Relaxed structures from a DFT study of the reaction La-O + HBr → La-Br + H-O of one molecule with one La-O bond in amorphous La2Si2O7

They can include metastable forms, forms that only their symmetry keeps from distorting, and reference structures, such as a clean host or a free molecule. Many lattices were held, and may come from another functional. Learned potentials proposed many of the starting structures, and made any amorphous part.

A cell of the film after the reaction (1 Br, 1 H, 20 La, 70 O and 20 Si atoms), relaxed in r2SCAN+rVV10:
112
Lattice="11.8146 0.2902 0.0813 0.3112 12.132 0.1225 0.0809 0.1179 11.0929" pbc="T T T"
O 6.99 2.582 0.119
O 4.036 8.602 0.268
O 6.659 8.234 0.382
La 8.606 6.86 0.591
Si 5.242 7.466 0.586
O 10.924 11.244 0.636
O 11.145 1.899 0.735
O 10.141 8.739 0.69
La 3.423 3.077 1.003
O 1.071 3.563 1.037
Si 3.61 10.037 1.021
O 4.949 10.896 1.218
O 7.933 11.614 1.39
La 0.645 5.799 1.466
Si 6.993 3.245 1.651
O 7.467 4.81 1.705
La 0.898 11.983 1.78
O 5.5 2.817 2.138
O 3.193 5.174 2.2
O 5.072 7.183 2.188
O 2.889 1.092 2.522
O 8.069 2.346 2.487
O 2.916 9.722 2.483
La 5.823 0.307 2.58
O 1.393 7.535 2.585
La 9.732 10.294 2.601
O 8.388 7.919 2.822
O 0.298 9.915 2.929
O 10.667 5.955 3.141
Si 4.201 6.079 3.052
Si 1.568 8.967 3.213
O 10.371 12.324 3.308
O 6.705 9.99 3.447
O 5.377 5.2 3.837
La 7.913 5.676 3.916
Si 2.847 0.466 4.006
Br 11.86 2.833 3.997
Si 7.544 8.731 3.954
O 3.6 6.992 4.224
O 4.354 11.552 4.317
O 1.63 11.894 4.323
H 0.709 0.532 4.384
La 4.619 9.173 4.434
La 9.147 1.61 4.518
O 6.711 0.61 4.645
Si 10.922 5.989 4.747
O 6.666 7.67 4.761
O 2.017 9.016 4.787
O 8.774 9.413 4.909
O 4.65 3.141 5.2
O 10.704 7.597 5.205
O 2.763 1.468 5.282
O 0.572 5.378 5.307
Si 5.347 4.59 5.364
O 9.69 5.115 5.395
O 6.93 4.388 5.673
Si 9.659 8.538 5.976
Si 6.381 0.526 6.216
Si 3.86 2.195 6.22
La 2.424 6.794 6.206
La 0.865 10.371 6.388
O 4.517 5.423 6.454
O 10.835 12.29 6.574
O 4.943 1.087 6.774
O 7.732 1.197 6.82
O 4.625 9.2 6.765
O 10.297 2.68 6.939
O 8.685 7.589 6.85
O 6.644 11.072 6.888
La 0.613 3.556 6.967
O 10.41 9.533 6.983
O 3.07 2.797 7.473
O 1.222 8.314 7.454
Si 10.883 1.301 7.597
La 8.415 4.002 7.556
O 0.652 1.241 7.71
Si 5.667 9.96 7.706
La 9.028 11.35 7.926
O 2.287 10.926 8.024
O 1.303 5.494 8.089
Si 7.817 7.58 8.249
O 10.451 5.213 8.29
O 7.11 6.148 8.302
O 6.886 8.961 8.294
O 6.443 3.172 8.705
O 3.355 6.87 8.653
La 11.247 7.527 8.703
La 5.052 5.117 8.825
La 2.861 0.642 8.914
O 10.07 0.818 8.908
O 5.023 10.662 9.015
La 2.478 9.101 9.34
Si 2.229 5.902 9.382
O 8.903 7.734 9.436
O 7.08 0.67 9.629
O 11.738 9.684 9.707
O 11.875 3.653 9.793
Si 10.484 4.561 9.794
Si 6.269 2.066 9.879
O 9.213 3.603 9.915
O 2.961 4.665 10.093
O 9.196 10.582 10.073
O 4.708 1.871 10.277
O 1.31 6.888 10.3
O 1.817 1.593 10.793
O 5.287 6.256 10.827
Si 10.606 10.092 10.767
La 6.835 10.6 10.766
O 10.627 5.774 10.875
La 9.128 1.233 11.137
Si 0.582 2.611 11.072
O 2.562 10.84 11.185

A cell of the film after the reaction (1 Br, 1 H, 20 La, 70 O and 20 Si atoms), relaxed in r2SCAN+rVV10:
112
Lattice="11.8146 0.2902 0.0813 0.3112 12.132 0.1225 0.0809 0.1179 11.0929" pbc="T T T"
O 6.966 2.538 0.104
O 3.993 8.551 0.23
O 6.615 8.187 0.336
La 8.575 6.842 0.565
Si 5.198 7.421 0.555
O 10.913 11.263 0.635
O 10.088 8.76 0.687
O 10.995 2.144 0.9
O 1.082 3.569 1.034
Si 3.556 9.994 0.97
La 3.434 3.037 1.079
O 4.905 10.835 1.203
La 0.612 5.812 1.409
O 7.881 11.601 1.36
Si 7.021 3.219 1.627
H 10.812 2.625 1.74
O 7.448 4.799 1.658
La 0.841 11.936 2.046
O 5.542 2.784 2.155
O 3.185 5.135 2.182
O 5.052 7.147 2.163
O 8.159 2.38 2.445
O 2.847 9.683 2.427
O 1.41 7.479 2.538
La 5.737 0.275 2.587
O 2.954 1.086 2.58
La 9.645 10.28 2.576
O 8.348 7.845 2.794
Si 4.186 6.046 3.034
O 12.021 10.082 3.03
O 10.645 5.903 3.087
Si 1.533 8.907 3.192
O 10.38 12.308 3.254
O 6.699 9.939 3.398
O 5.349 5.148 3.817
Br 11.842 2.786 3.898
La 7.85 5.615 3.897
Si 7.51 8.669 3.921
Si 2.805 0.344 4.032
O 3.595 6.951 4.21
O 1.734 11.647 4.21
O 4.436 11.54 4.328
La 4.585 9.154 4.386
La 9.149 1.581 4.529
O 6.76 0.596 4.614
Si 10.885 5.92 4.695
O 6.627 7.624 4.739
O 1.993 8.907 4.757
O 8.748 9.354 4.863
O 4.494 3.105 5.138
O 10.675 7.522 5.165
O 2.696 1.313 5.349
Si 5.277 4.509 5.335
O 9.644 5.046 5.337
O 0.532 5.305 5.265
O 6.857 4.266 5.645
Si 9.648 8.49 5.924
Si 6.391 0.506 6.182
Si 3.801 2.119 6.204
La 2.378 6.767 6.166
La 0.903 10.447 6.236
O 4.479 5.364 6.432
O 10.793 12.258 6.552
O 4.971 1.095 6.734
O 4.608 9.182 6.718
O 7.744 1.152 6.813
O 8.678 7.555 6.824
O 6.637 11.05 6.848
O 10.269 2.65 6.888
La 0.603 3.507 6.92
O 10.407 9.503 6.904
O 1.194 8.317 7.396
O 3.033 2.728 7.473
La 8.364 3.95 7.533
Si 10.835 1.272 7.57
O 0.596 1.215 7.723
Si 5.649 9.94 7.659
La 9.021 11.264 7.882
O 1.26 5.451 8.047
O 2.277 10.928 7.964
Si 7.799 7.554 8.217
O 6.872 8.938 8.246
O 10.411 5.181 8.262
O 7.09 6.121 8.28
O 3.31 6.831 8.618
La 11.222 7.528 8.623
O 6.385 3.138 8.702
La 5.006 5.089 8.801
La 2.76 0.595 8.942
O 10.012 0.796 8.876
O 5.008 10.631 8.976
Si 2.181 5.865 9.344
La 2.437 9.084 9.269
O 8.884 7.739 9.403
O 7.002 0.638 9.625
O 11.683 9.664 9.687
O 11.816 3.603 9.793
Si 10.426 4.53 9.76
Si 6.202 2.041 9.88
O 9.169 3.551 9.867
O 2.898 4.627 10.071
O 9.17 10.63 10.083
O 1.251 6.862 10.243
O 4.646 1.858 10.311
La 6.77 10.553 10.739
O 5.238 6.203 10.809
Si 10.586 10.107 10.766
O 1.619 1.466 10.857
O 10.572 5.715 10.867
La 9.019 1.114 11.049
Si 0.574 2.65 11.076
O 2.55 10.804 11.103

A cell of the film after the reaction (1 Br, 1 H, 20 La, 70 O and 20 Si atoms), relaxed in r2SCAN+rVV10:
112
Lattice="11.8146 0.2902 0.0813 0.3112 12.132 0.1225 0.0809 0.1179 11.0929" pbc="T T T"
Si 0.468 2.521 0.05
O 7.068 2.494 0.254
O 3.921 8.621 0.299
O 6.553 8.293 0.373
La 8.486 6.88 0.542
Si 5.147 7.511 0.601
O 10.888 11.237 0.743
O 11.107 1.93 0.78
O 9.998 8.781 0.795
Si 3.512 10.069 1.047
La 3.353 3.078 1.086
O 0.998 3.618 1.106
O 4.888 10.847 1.333
La 0.575 5.872 1.395
O 7.841 11.721 1.44
O 7.299 4.923 1.55
Si 6.952 3.333 1.688
O 5.467 2.857 2.14
La 0.735 12.043 2.139
O 3.125 5.193 2.233
O 5.001 7.206 2.208
O 2.753 9.737 2.467
La 5.689 0.389 2.624
O 1.285 7.545 2.613
O 2.986 1.148 2.662
La 9.539 10.38 2.656
O 8.026 2.81 2.806
O 8.295 7.683 2.805
O 10.6 5.95 3.12
Si 4.154 6.082 3.075
O 9.979 0.297 3.169
O 11.934 10.159 3.212
Si 1.454 8.97 3.275
O 6.804 9.883 3.421
La 7.837 5.475 3.841
O 5.316 5.176 3.861
Si 7.531 8.553 3.941
Br 0.149 2.503 4.007
Si 2.82 0.376 4.092
O 3.566 6.986 4.254
La 4.623 9.194 4.323
O 1.74 11.702 4.277
O 4.449 11.556 4.359
H 0.927 4.536 4.476
O 6.763 0.637 4.64
La 9.149 1.716 4.61
Si 10.829 5.933 4.702
O 6.609 7.575 4.787
O 2.004 8.961 4.816
O 8.838 9.196 4.824
O 0.618 5.254 5.077
O 4.457 3.182 5.219
O 2.748 1.301 5.445
Si 5.27 4.574 5.4
O 9.673 5.018 5.377
O 10.827 7.437 5.4
O 6.842 4.307 5.718
Si 9.698 8.451 5.98
Si 6.417 0.536 6.211
Si 3.828 2.151 6.279
La 2.544 6.971 6.305
La 0.93 10.522 6.28
O 4.502 5.442 6.512
O 10.808 12.294 6.601
O 4.6 9.215 6.691
O 5.028 1.164 6.797
O 7.775 1.175 6.84
O 8.701 7.525 6.857
O 10.393 9.526 6.935
O 6.642 11.078 6.862
O 10.29 2.691 6.988
La 0.658 3.485 7.172
O 1.192 8.41 7.476
Si 10.842 1.291 7.628
O 3.062 2.749 7.56
La 8.377 4 7.606
Si 5.64 9.959 7.657
O 0.601 1.24 7.82
O 1.318 5.563 8.015
O 2.275 10.98 8.049
La 9.021 11.287 7.951
Si 7.808 7.592 8.238
O 6.858 8.947 8.216
O 10.455 5.222 8.304
O 7.127 6.149 8.379
O 3.342 6.942 8.695
La 11.212 7.58 8.653
O 10.025 0.788 8.922
O 6.442 3.217 8.86
La 5.032 5.138 8.883
La 2.854 0.612 9.038
O 5.022 10.657 8.984
Si 2.201 5.951 9.36
O 8.892 7.844 9.411
La 2.359 9.173 9.384
O 7.069 0.684 9.646
O 11.855 3.697 9.849
Si 10.45 4.591 9.818
O 11.637 9.658 9.798
O 9.195 3.61 9.913
Si 6.283 2.067 9.992
O 2.896 4.696 10.072
O 9.142 10.661 10.163
O 1.238 6.906 10.26
O 4.736 1.846 10.425
O 1.826 1.693 10.844
O 5.196 6.298 10.848
La 6.754 10.67 10.811
O 10.553 5.809 10.889
Si 10.529 10.101 10.87
La 9.162 1.179 11.099
O 2.569 10.93 11.147

A cell of the film after the reaction (1 Br, 1 H, 20 La, 70 O and 20 Si atoms), relaxed in r2SCAN+rVV10:
112
Lattice="11.8146 0.2902 0.0813 0.3112 12.132 0.1225 0.0809 0.1179 11.0929" pbc="T T T"
O 7.048 2.551 0.171
O 4.048 8.56 0.235
O 6.675 8.226 0.354
La 8.622 6.846 0.596
Si 5.266 7.443 0.563
O 10.131 8.751 0.675
O 10.93 11.248 0.675
O 11.179 1.857 0.758
La 3.436 3.08 1.041
Si 3.631 9.983 1.004
O 1.083 3.549 1.062
O 4.968 10.838 1.239
La 0.651 5.79 1.45
O 8.003 11.607 1.444
Si 7.027 3.241 1.692
O 7.485 4.813 1.717
La 1.057 11.958 1.772
O 5.53 2.814 2.157
O 3.209 5.188 2.198
O 5.111 7.166 2.169
O 2.902 9.658 2.446
O 2.932 1.098 2.528
La 5.774 0.307 2.622
O 8.102 2.387 2.582
O 1.358 7.5 2.618
La 9.722 10.219 2.569
O 8.373 7.985 2.822
Si 4.223 6.088 3.047
O 12.069 10.162 2.984
O 10.62 5.976 3.102
Si 1.544 8.948 3.21
O 6.676 10.023 3.485
O 10.408 12.276 3.612
O 5.389 5.191 3.832
La 7.879 5.713 3.92
Si 2.752 0.395 3.997
Br 11.773 2.847 4.022
Si 7.524 8.768 3.979
H 11.24 12.197 4.116
O 3.632 7.007 4.218
O 1.655 11.736 4.153
O 4.378 11.582 4.317
La 4.589 9.215 4.447
O 6.705 0.691 4.67
La 9.017 1.837 4.696
Si 10.896 6.005 4.705
O 6.662 7.688 4.775
O 2.002 8.984 4.78
O 8.757 9.45 4.923
O 4.558 3.116 5.123
O 10.672 7.617 5.146
O 2.69 1.379 5.308
Si 5.337 4.521 5.334
O 0.543 5.413 5.281
O 9.661 5.136 5.377
O 6.925 4.261 5.624
Si 9.677 8.572 5.96
Si 6.357 0.565 6.236
Si 3.792 2.172 6.172
La 2.411 6.811 6.179
La 0.945 10.517 6.291
O 4.541 5.372 6.436
O 10.797 12.335 6.552
O 4.92 1.131 6.782
O 4.626 9.223 6.793
O 7.711 1.226 6.851
O 10.231 2.712 6.948
La 0.592 3.571 6.912
O 8.723 7.624 6.863
O 10.453 9.569 6.942
O 6.631 11.109 6.886
O 3.032 2.813 7.43
O 1.247 8.374 7.418
Si 10.851 1.331 7.584
La 8.399 4.099 7.611
O 0.615 1.274 7.699
Si 5.676 9.989 7.718
La 9.035 11.337 7.895
O 2.332 10.993 7.988
O 1.299 5.511 8.059
Si 7.828 7.61 8.246
O 10.473 5.235 8.301
O 7.088 6.191 8.262
O 6.922 9.007 8.286
O 3.357 6.873 8.626
La 11.271 7.576 8.67
O 6.484 3.205 8.766
La 5.025 5.104 8.811
La 2.877 0.694 8.897
O 10.053 0.823 8.893
O 5.05 10.682 9.039
La 2.51 9.131 9.271
Si 2.221 5.917 9.358
O 8.909 7.727 9.44
O 7.08 0.675 9.657
O 11.765 9.705 9.722
O 11.885 3.65 9.821
Si 10.513 4.577 9.804
Si 6.298 2.083 9.924
O 9.228 3.633 9.923
O 2.947 4.682 10.082
O 9.224 10.613 10.062
O 4.73 1.915 10.306
O 1.307 6.909 10.273
O 1.841 1.595 10.801
O 5.325 6.228 10.81
Si 10.628 10.117 10.77
La 6.867 10.609 10.791
O 10.645 5.786 10.888
La 9.172 1.22 11.097
Si 0.594 2.598 11.097
O 2.606 10.827 11.169

A cell of the film with the gas or its products, at a minimum along the reaction's path (1 Br, 1 H, 20 La, 70 O and 20 Si atoms), relaxed in r2SCAN+rVV10:
112
Lattice="11.6534 -0.298 -0.0912 -0.302 11.5676 0.1782 -0.0929 0.1776 11.7196" pbc="T T T"
La 6.513 5.557 0.064
O 10.617 2.633 0.152
O 1.04 4.634 0.164
O 4.721 3.562 0.303
O 1.436 2.123 0.691
La 9.121 8.753 0.746
La 8.187 2.008 0.775
Si 0.393 3.326 0.91
O 5.452 7.973 1.224
O 9.545 11.238 1.163
O 11.032 6.082 1.269
La 3.144 7.481 1.261
Br 0.43 9.495 1.334
O 3.539 10.655 1.585
O 5.968 1.55 1.732
Si 5.3 3.014 1.701
O 6.557 4.026 2.001
O 7.52 6.632 2.024
Si 6.545 7.922 2.424
O 7.516 9.242 2.377
O 0.247 3.75 2.503
Si 9.815 0.011 2.578
O 3.542 5.684 2.567
O 9.147 3.187 2.772
Si 10.894 6.444 2.842
O 8.338 0.569 2.878
O 10.905 1.213 2.866
O 4.223 3.106 2.946
O 10.059 7.803 3.032
Si 10.629 2.81 3.25
Si 3.164 10.384 3.152
O 2.661 8.829 3.336
H 1.598 7.507 3.439
O 1.856 11.32 3.431
O 0.787 6.962 3.632
Si 3.902 4.595 3.682
O 10.027 10.393 3.698
La 7.793 4.902 3.753
O 10.352 5.293 3.815
O 6.153 7.787 3.994
La 6.323 0.812 4.063
O 4.323 10.792 4.181
La 1.85 1.753 4.284
La 0.372 9.58 4.258
O 2.607 4.129 4.601
O 5.15 4.979 4.645
La 8.405 8.953 4.656
O 11.1 2.803 4.815
O 7.111 2.686 5.312
La 0.675 5.145 5.448
O 3.574 1.641 5.676
O 8.086 6.767 5.664
O 7.96 11.139 5.659
O 10.474 8.606 5.912
O 0.896 11.179 5.863
O 8.699 4.396 6.177
La 5.577 6.983 6.197
O 5.969 -0.039 6.391
La 9.631 1.428 6.504
O 3.236 6.133 6.453
O 1.134 7.707 6.498
O 10.589 6.114 6.605
Si 7.343 3.517 6.696
Si 8.94 5.91 6.739
O 3.611 8.706 6.686
La 3.96 3.669 6.888
Si 11.23 7.607 6.899
Si 7.01 10.755 6.94
La 3.452 11.091 6.877
O 0.764 1.618 7.024
O 6.185 4.547 7.107
Si 2.67 7.487 7.115
O 7.038 9.14 7.129
O 1.585 4.006 7.352
Si 0.312 11.527 7.35
O 10.409 11.064 7.597
O 8.009 2.622 7.842
O 10.733 3.101 7.791
Si 0.612 2.922 8.034
O 7.791 11.441 8.222
O 8.588 6.177 8.265
O 1.385 10.852 8.347
O 11.113 8 8.419
O 5.153 7.088 8.643
O 4.209 1.876 8.718
O 2.559 7.295 8.762
La 8.88 8.666 8.989
O 4.722 10.849 9.05
O 3.655 4.807 9.194
Si 3.871 6.387 9.391
Si 5.044 0.756 9.532
Si 7.923 0.287 9.636
O 0.888 2.472 9.55
La 9.387 4.033 9.585
O 6.577 1.181 9.906
La 0.965 9.233 10.071
O 9.132 1.217 10.152
La 5.508 8.921 10.336
O 10.641 5.773 10.433
O 10.327 9.658 10.5
O 7.464 10.402 10.529
La 2.942 2.988 10.652
O 7.641 7.746 10.833
O 4.18 6.763 10.949
La 11.345 0.506 10.997
O 4.337 0.66 11.028
O 3.3 9.532 11.138
O 7.775 4.048 11.165
O 1.599 11.477 11.182
O 1.241 7.298 11.423
Si 0.083 6.21 11.659
Si 3.037 11.033 11.746

A cell of the film after the reaction (1 Br, 1 H, 20 La, 70 O and 20 Si atoms), relaxed in r2SCAN+rVV10:
112
Lattice="11.6534 -0.298 -0.0912 -0.302 11.5676 0.1782 -0.0929 0.1776 11.7196" pbc="T T T"
O 10.583 2.598 0.119
O 4.687 3.585 0.24
O 1.031 4.587 0.179
La 8.168 1.88 0.709
O 1.398 2.091 0.702
La 9.246 8.593 0.775
Si 0.347 3.286 0.91
O 9.563 11.103 1.111
O 5.526 7.845 1.241
O 11.012 6.045 1.265
La 3.177 7.557 1.311
Br 0.524 9.498 1.331
O 3.602 10.883 1.59
Si 5.188 3.226 1.728
O 6.023 1.848 1.873
O 7.749 6.629 1.872
O 6.227 4.438 2.067
Si 6.689 7.815 2.369
O 7.595 9.172 2.37
Si 9.834 -0.102 2.522
O 0.117 3.736 2.488
O 10.826 1.193 2.735
O 8.98 3.117 2.723
O 8.328 0.407 2.799
O 3.962 3.261 2.835
O 3.03 5.809 2.83
Si 10.908 6.296 2.87
O 10.201 7.726 3.109
Si 3.236 10.492 3.132
Si 10.479 2.759 3.185
H 1.691 6.303 3.287
O 2.845 8.922 3.265
O 1.86 11.306 3.45
O 0.794 6.719 3.639
La 7.711 4.959 3.749
O 10.137 10.334 3.659
Si 3.633 4.625 3.754
O 10.205 5.182 3.794
O 6.341 7.515 3.926
La 6.408 0.839 4.057
La 0.544 9.385 4.229
O 4.371 10.908 4.183
La 1.731 1.693 4.292
O 2.399 4.073 4.703
O 4.925 4.959 4.67
La 8.503 8.936 4.654
O 10.919 2.68 4.764
O 7.125 2.706 5.327
La 0.408 4.957 5.595
O 7.96 11.121 5.634
O 3.477 1.634 5.673
O 8.082 6.829 5.788
O 10.542 8.609 5.898
O 0.857 11.113 5.85
O 8.705 4.432 6.172
La 5.563 6.981 6.2
O 5.967 -0.005 6.374
La 9.611 1.388 6.541
O 3.291 6.117 6.544
O 1.139 7.638 6.495
O 3.581 8.708 6.645
Si 7.363 3.549 6.701
O 10.553 6.144 6.66
Si 8.911 5.917 6.824
La 3.442 11.115 6.849
La 3.945 3.676 6.856
Si 11.255 7.613 6.91
Si 6.988 10.752 6.909
O 0.66 1.563 7.025
O 6.196 4.591 7.057
Si 2.673 7.475 7.12
O 6.996 9.151 7.137
Si 0.27 11.451 7.335
O 1.63 3.925 7.426
O 10.372 10.972 7.613
O 10.771 3.191 7.673
O 8.023 2.665 7.861
Si 0.591 2.873 8.043
O 7.779 11.471 8.168
O 1.37 10.832 8.34
O 8.59 6.101 8.366
O 11.157 8.016 8.427
O 4.213 1.906 8.685
O 5.167 7.105 8.652
O 2.572 7.342 8.778
La 8.919 8.705 8.988
O 4.71 10.876 9.041
O 3.656 4.834 9.219
Si 3.877 6.412 9.403
Si 5.052 0.794 9.5
Si 7.927 0.297 9.58
O 0.774 2.437 9.57
La 9.447 3.978 9.634
O 6.595 1.202 9.876
O 9.161 1.2 10.086
La 1.029 9.211 10.079
La 5.533 8.942 10.308
O 10.685 5.756 10.431
O 10.378 9.602 10.52
O 7.468 10.414 10.458
La 2.903 3.011 10.626
O 7.679 7.774 10.795
La 11.357 0.442 11.006
O 4.364 0.738 11.003
O 4.188 6.813 10.954
O 1.64 11.5 11.146
O 7.795 3.98 11.214
O 3.37 9.585 11.221
O 1.274 7.272 11.468
La 6.476 5.759 11.673
Si 0.111 6.185 11.676
Si 3.079 11.112 11.749

A cell of the film with the gas or its products, at a minimum along the reaction's path (1 Br, 1 H, 20 La, 70 O and 20 Si atoms), relaxed in r2SCAN+rVV10:
112
Lattice="11.8146 0.2902 0.0813 0.3112 12.132 0.1225 0.0809 0.1179 11.0929" pbc="T T T"
Si 0.471 2.546 0.086
La 9.044 1.235 0.179
O 7 2.701 0.229
O 4.085 8.419 0.215
H 10.319 8.336 0.42
Si 5.251 7.241 0.495
O 11.133 11.435 0.552
O 11.123 2.05 0.945
O 1.075 3.712 1.006
La 3.392 3.184 1.067
Si 3.618 9.808 1.056
La 0.549 5.89 1.525
O 4.937 10.622 1.522
O 7.951 11.943 1.575
Si 6.9 3.203 1.814
O 7.216 4.799 1.84
Br 9.461 7.257 2.015
La 0.959 12.094 2.009
O 5.108 7.038 2.101
O 5.435 2.694 2.262
O 3.064 5.293 2.264
O 7.684 9.44 2.284
O 2.823 9.351 2.425
La 9.79 10.516 2.522
O 2.693 1.331 2.713
O 8.079 2.487 2.656
O 0.289 9.859 2.817
La 5.695 0.297 2.851
Si 4.15 6.154 3.071
O 10.182 0.39 3.166
O 11.115 5.125 3.257
O 1.078 7.342 3.26
Si 1.466 8.891 3.319
Si 7.381 9.157 3.828
O 5.216 5.153 3.883
La 7.656 5.729 3.994
Si 2.575 0.604 4.177
O 3.646 7.136 4.237
O 6.665 7.791 4.266
O 6.486 10.392 4.326
O 4.16 11.738 4.436
O 1.462 11.986 4.376
La 9.233 1.759 4.567
O 8.895 9.2 4.6
La 4.449 9.356 4.672
O 6.884 0.806 4.775
Si 10.824 5.422 4.788
O 1.951 9.163 4.861
O 10.406 7.04 5.085
O 9.451 4.583 5.215
O 4.699 3.017 5.279
Si 5.094 4.579 5.413
O 2.597 1.596 5.505
O 0.37 4.92 5.582
Si 9.576 8.253 5.78
La 1.982 6.758 5.857
O 6.621 4.659 5.972
Si 6.529 0.634 6.34
Si 3.893 2.11 6.34
O 3.997 5.296 6.338
La 0.914 10.569 6.527
O 8.376 7.473 6.595
O 10.755 12.255 6.711
O 4.996 1 6.808
O 10.389 9.2 6.783
O 10.48 2.671 6.901
O 7.824 1.36 6.988
O 4.815 9.281 6.985
O 6.857 11.193 7.048
La 0.875 3.449 7.321
O 1.404 8.357 7.449
La 8.444 3.858 7.518
Si 10.861 1.293 7.697
O 3.289 2.737 7.694
O 0.635 1.064 7.903
Si 5.904 10.071 7.85
O 2.625 11.003 7.932
O 1.346 5.619 8.144
La 9.135 11.218 8.077
O 10.537 5.184 8.171
Si 7.875 7.579 8.159
O 7.132 9.053 8.31
O 7.097 6.197 8.507
La 4.947 4.912 8.63
O 3.572 6.818 8.702
O 6.514 3.146 8.836
La 11.405 7.675 8.825
O 9.923 0.992 8.983
La 3.041 9.079 9.049
O 11.507 10.397 9.052
La 2.954 0.543 9.177
O 9.068 7.67 9.233
O 5.251 10.653 9.212
Si 2.333 5.991 9.406
Si 10.57 4.674 9.707
O 7.076 0.654 9.848
O 11.81 3.577 9.827
Si 6.287 2.055 10.028
O 9.145 3.932 9.955
O 2.961 4.641 10.031
O 1.522 7.034 10.343
O 4.715 1.927 10.414
O 9.24 10.588 10.378
Si 10.869 10.456 10.517
O 10.759 5.896 10.73
O 1.785 1.631 10.935
O 5.372 5.924 10.851
La 8.011 5.997 10.888
O 11.172 8.928 11.136
O 2.751 10.737 11.123
O 6.748 8.041 11.207
La 6.971 10.45 11.178

A cell of the film after the reaction (1 Br, 1 H, 20 La, 70 O and 20 Si atoms), relaxed in r2SCAN+rVV10:
112
Lattice="11.8146 0.2902 0.0813 0.3112 12.132 0.1225 0.0809 0.1179 11.0929" pbc="T T T"
Si 0.463 2.547 0.09
O 6.672 7.907 0.141
La 9.041 1.287 0.176
O 6.965 2.697 0.225
O 4.102 8.41 0.207
O 11.329 9.018 0.198
Si 5.253 7.224 0.51
O 11.128 11.587 0.5
O 11.106 2.112 0.992
O 1.099 3.714 0.986
H 11.929 9.227 0.952
La 3.407 3.184 1.067
Si 3.633 9.792 1.056
O 4.943 10.64 1.479
La 0.481 5.841 1.552
O 7.975 11.928 1.552
Si 6.898 3.184 1.817
O 7.222 4.778 1.857
Br 9.456 7.305 2.006
La 0.947 12.123 1.999
O 5.092 7.024 2.116
O 5.44 2.673 2.285
O 3.055 5.27 2.284
O 7.625 9.467 2.31
O 2.901 9.298 2.449
La 9.757 10.472 2.428
O 0.362 9.764 2.547
O 8.092 2.443 2.621
O 2.675 1.333 2.703
La 5.705 0.264 2.837
Si 4.128 6.147 3.088
O 10.189 0.296 3.189
O 1.089 7.312 3.237
O 11.045 5.1 3.288
Si 1.492 8.857 3.265
O 5.2 5.155 3.904
Si 7.362 9.166 3.858
La 7.64 5.747 3.997
Si 2.565 0.59 4.16
O 3.621 7.131 4.257
O 6.643 7.799 4.289
O 6.455 10.386 4.371
O 4.145 11.72 4.406
O 1.45 11.968 4.357
La 9.236 1.7 4.552
O 8.89 9.206 4.595
La 4.427 9.346 4.708
O 6.892 0.782 4.764
Si 10.787 5.425 4.821
O 1.872 9.173 4.824
O 10.42 7.057 5.113
O 4.699 3.014 5.299
O 9.404 4.621 5.266
Si 5.066 4.584 5.434
O 2.594 1.58 5.487
O 0.348 4.907 5.587
Si 9.574 8.273 5.79
La 1.933 6.754 5.859
O 6.582 4.692 6.016
Si 6.528 0.617 6.329
Si 3.885 2.087 6.335
O 3.943 5.282 6.347
La 0.888 10.562 6.54
O 8.365 7.506 6.604
O 10.734 12.253 6.703
O 4.988 0.968 6.783
O 10.384 9.225 6.789
O 10.476 2.672 6.876
O 7.814 1.358 6.977
O 4.826 9.258 7.016
O 6.864 11.181 7.055
La 0.875 3.445 7.327
La 8.428 3.845 7.514
O 1.389 8.352 7.468
Si 10.845 1.296 7.68
O 3.271 2.689 7.695
O 0.62 1.054 7.888
Si 5.91 10.071 7.868
O 2.621 10.991 7.928
La 9.132 11.216 8.104
O 10.52 5.172 8.173
O 1.318 5.622 8.17
Si 7.886 7.591 8.174
O 7.14 9.065 8.356
O 7.109 6.213 8.532
La 4.97 4.938 8.627
O 3.555 6.81 8.723
O 6.481 3.122 8.829
La 11.411 7.689 8.917
O 9.907 1.009 8.969
La 3.054 9.073 9.05
O 11.478 10.429 9.025
La 2.941 0.539 9.176
O 9.09 7.678 9.236
O 5.245 10.663 9.219
Si 2.327 5.965 9.425
Si 10.555 4.654 9.703
O 7.086 0.642 9.842
O 11.798 3.56 9.826
Si 6.271 2.031 10.025
O 9.131 3.915 9.964
O 2.974 4.606 10.01
O 4.704 1.874 10.424
O 1.518 6.986 10.392
O 9.287 10.528 10.42
Si 10.922 10.538 10.521
O 10.745 5.87 10.736
O 1.753 1.605 10.941
O 5.371 5.91 10.862
La 8.045 6.018 10.92
O 2.717 10.692 11.145
La 6.984 10.43 11.161
